First-principles data

We ran HSE06+D3 on a 2D form of TaOI₂ (space group C2/m, #12) (1-layer) and found that its electron effective mass is 0.63 mₑ.
When Li₃Lu₃SeS₅ (space group Cm, #8) is calculated with DFT-r2SCAN (remark: doubtful), the electron effective mass is 0.44 mₑ.
When ZrSn2S2Se4 (space group C2/m) is calculated with mTASK, the electron effective mass is 0.84 mₑ.
When Mg₃HfTi₂N₆ (space group C2/m, #12) is calculated with DFT-r2SCAN (remark: doubtful), the electron effective mass is 0.44 mₑ.
We ran SOGGA on Cu₂ZnCl₄ (space group I-42m, #121) and found that its electron effective mass is 0.33 mₑ.
When InAlS2 (space group C2) is calculated with optB88-vdW, the electron effective mass is 0.54 mₑ.
When Rb₂PdF₃Br (space group Amm2, #38) is calculated with DFT-PBEsol (remark: doubtful), the electron effective mass is 1.51 mₑ.
When Cs₂MgCdSbAs (space group I2₁2₁2₁, #24) is calculated with DFT-PBEsol, the electron effective mass is 0.17 mₑ.